{"formula": "hexagonal La3RhIrPtSn3", "sg": "P-6", "xc": "r²SCAN", "electronic DOS at the Fermi energy [per eV per atom]": 0.51}
{"formula": "triclinic Ag3CrBr2F6", "sg": "P-1", "xc": "r²SCAN+U", "electron occupation of the 4d subshell per silver atom": 9.7, "normalized first moment of the occupied Ag 4d projected density of states about EF [eV]": -2.37, "electron occupation of the 3d subshell per chromium atom": 3.7, "normalized first moment of the occupied Cr 3d projected density of states about EF [eV]": -3.68, "electron occupation of the 4p subshell per bromine atom": 5.3, "normalized first moment of the occupied Br 4p projected density of states about EF [eV]": -2.53}
{"formula": "monoclinic C13H10Cl2N2O", "sg": "C2/c", "xc": "r²SCAN+rVV10", "mean net atomic charge of C from Bader analysis [e]": 0.22, "mean net atomic charge of H from Bader analysis [e]": 0.16, "mean net atomic charge of O from Bader analysis [e]": -1.29, "mean net atomic charge of N from Bader analysis [e]": -1.33, "mean net atomic charge of Cl from Bader analysis [e]": -0.25}
{"formula": "cubic YScMg2", "sg": "Fm-3m", "xc": "r²SCAN", "bulk modulus B [GPa]": 47.2}
{"formula": "monoclinic Sc6Ge2SiS3", "sg": "C2/m", "xc": "r²SCAN", "11 component of the elastic stiffness tensor in Voigt notation [GPa]": 188, "12 component of the elastic stiffness tensor in Voigt notation [GPa]": 41.6, "13 component of the elastic stiffness tensor in Voigt notation [GPa]": 32.2, "22 component of the elastic stiffness tensor in Voigt notation [GPa]": 137, "23 component of the elastic stiffness tensor in Voigt notation [GPa]": 72.3, "33 component of the elastic stiffness tensor in Voigt notation [GPa]": 155}
{"formula": "orthorhombic Zr4RhCu", "sg": "Cmmm", "xc": "r²SCAN", "closest Zr–Rh contact distance [Å]": 2.84, "closest Zr–Cu contact distance [Å]": 2.85}
{"formula": "rhombohedral PdIrTe6", "sg": "R-3", "xc": "r²SCAN+rVV10", "Vzz at the Pd nucleus [×10²¹ V/m²]": -1.89, "asymmetry parameter η of the Pd EFG tensor": 0.00, "Pd quadrupolar coupling constant CQ (absolute value) [MHz]": 30.1, "highest Pd NQR frequency [MHz]": 9.03, "Vzz at the Te nucleus [×10²¹ V/m²]": -17.0, "asymmetry parameter η of the Te EFG tensor": 0.44}
{"formula": "rhombohedral Sc4CuZnGa2", "sg": "R-3m", "xc": "r²SCAN", "remark": "metallic, and in good metals electrons carry most of the heat", "Pugh's ductility index (B/G)": 1.68, "longitudinal acoustic velocity [km s⁻¹]": 5.57, "sound velocity vT (shear mode) [km s⁻¹]": 3.21, "vm [km s⁻¹]": 3.56, "T_Debye [K]": 403, "minimum lattice thermal conductivity [W/mK]": 0.96}
{"formula": "tetragonal Sr2ScMg3Sn4", "sg": "P-4m2", "xc": "r²SCAN", "ε1 at 633 nm": 7.3, "imaginary part of the dielectric constant at a wavelength of 633 nm": 17}
{"formula": "Y7Pt5In6Ge3", "sg": "P-6", "xc": "r²SCAN", "calculated VBM–CBM gap [eV]": 0.0}
{"formula": "cubic K2USbO6", "sg": "Fm-3m", "xc": "r²SCAN+U shifted to the HSE06 gap", "optical absorption edge at 10 μm⁻¹ (direct transitions only) [eV]": 5.20, "direct optical absorption coefficient α at λ = 589 nm [per μm]": 0.00, "theoretical maximum power conversion efficiency of a 0.5 μm thick solar cell from direct absorption [%]": 0.0}
{"formula": "hexagonal FePd3", "sg": "P6_3/mmc", "xc": "r²SCAN", "intraband plasma frequency [eV]": 4.78, "root-mean-square Fermi velocity [×10⁵ m/s]": 5.05, "electrical resistivity times electron MFP [×10⁻¹⁶ Ω m²]": 14.8, "minimum plasma frequency [eV]": 4.27, "largest principal value of ωp [eV]": 5.01, "ρλ product along the best axis [×10⁻¹⁶ Ω m²]": 13.8}